| Compound | Space group | System | Theory | Direction-averaged hole mass mh (harmonic mean) [m_e] | Energy relative to the unstrained structure [meV atom⁻¹] | Uniaxial stress (tension positive) [GPa] |
|---|---|---|---|---|---|---|
| B2PAs | #122 | +0.8% uniaxial strain along [001] | GFN1-xTB (tight binding) | 0.224 | 0.628 | 2.026 |